Simulation summary

glassy 50.9Ta₂O₅·27.7Ga₂O₃·21.4HfO₂ by r2SCAN+rVV10 (remark: a learned potential made the glass) -> ρ 7.20 g cm⁻³
glassy Ge₂₅Si₂₅Te₂₈Se₂₂ by r2SCAN+rVV10 (remark: a learned potential made the glass) -> ρ 4.341 g cm⁻³, Young's modulus 26.755 GPa, mean coordination number 2.993, average nearest-neighbor bond length 2.487 Å, formation energy -0.052 eV/atom
glassy Ga₁₃Si₁₆Te₅₆.₁Se₁₄.₉ by a learned potential -> ρ 4.610 g cm⁻³, atomic number density 28.646 atoms/nm³, mean coordination number 2.680
glassy 59ZrO₂·41SiO₂ by r2SCAN+rVV10 (remark: a learned potential made the glass) -> ρ 4.08 g cm⁻³